Computed values

| compound | symmetry | theory | EFG Vzz (S) [×10²¹ V/m²] | EFG asymmetry parameter η at the S site | magnitude of e²qQ/h at the S site [MHz] | highest pure quadrupole resonance frequency of sulfur [MHz] |
|---|---|---|---|---|---|---|
| Li2K2SeS | P4mm, No. 99 | r2SCAN | 0.036 | 0.00 | 0.060 | 0.030 |